## FeCo3Zn4 (P4/mmm), on the lattice of FeCo3Al4
DFT-r2SCAN results
N(E) within ~0.2 eV of EF: 0.958 states/eV per atom
spin polarisation near the Fermi level: -58.71 %
maximum local spin moment: 2.702 μB